{"formula": "tetragonal BeSnSb₂(101) slab", "sg": "I4̄2d, #122", "case": "Sb-terminated, with Be beneath, from the bulk band edges", "xc": "HSE06", "electron affinity [eV]": 4.4}
{"formula": "triclinic Bi₂S₆O₂₁", "sg": "P1̄, #2", "xc": "r2SCAN", "volume per atom [Å³/atom]": 14}